| compound | symmetry | functional | density of states N(E) averaged over approximately EF ± 0.2 eV [states/eV per atom] |
|---|---|---|---|
| SnTe2 | P63/mmc | DFT-LDA | 0.593 |